{"compound": "Cu8SnSi", "space_group": "P4/m", "method": "optB86b-vdW", "energy of mixing from Cu4Si and Cu4Sn in the I4/m structure [meV/atom]": 4.878}